DFT results

## α′-InAg3
WC results
density of states within about 0.2 eV of the Fermi energy: 0.307 states/eV per atom
average Fermi velocity: 11.99 10⁵ m/s

## Sr2Rh4NiBi3 (P-4m2), on the lattice of Sr2Rh4NiSb3
DFT-r2SCAN results
density of states within about 0.2 eV of the Fermi energy: 0.620 states/eV per atom
spin polarisation near the Fermi level: -12.44 %
maximum local spin moment: 0.743 μ_B

## AuAgB2O4 (C2, No. 5)
r2SCAN+D3(BJ) results
E_f: -1.54 eV per atom

## Mn6C2O (P-421m)
DFT-PBEsol results
average volume per atom: 9.8 Å3/atom